Computed values

| Formula | Case | Functional | Remark | Result |
|---|---|---|---|---|
| NH2/NH-terminated a-Si3N4 (4.3 NH2 nm⁻², 4.3 NH nm⁻²) | surface N atom (bonded to H and Si, and to C of the adsorbate; 0.3 Å below the adsorbate-free surface's top heavy atom) beside reacted RuCpEt(CO)2 (inserted into a surface Si-N bond), areal coverage of 0.86 per square nanometer | r²SCAN+rVV10 | one small patch, and a learned potential made the glass; the surface is metastable, as it has a lower form; other products may be lower | nitrogen–hydrogen bond length 1.01 Å; nitrogen–silicon bond length 1.77 Å; d(N–C_ads) 1.35 Å |
| amorphous SiO2 with 4.1 OH per nm² | N atom (in C6H16N, which has no bond to the surface; bonded to H and 3 C; donating an H bond to O) of reacted NEt3 (turned into C6H16N (with H from the slab, with no bond to the surface)), coverage 0.69 per nm² | r²SCAN+rVV10 | one small patch, and a learned potential made the glass; the surface is metastable, as it has a lower form; other products may be lower | nitrogen–hydrogen bond length 1.08 Å; nitrogen–carbon bond length 1.50 Å; hydrogen-bond distance from the donated H to the O acceptor 1.58 Å; height above the topmost non-hydrogen atom of the adsorbate-free surface 0.1 Å |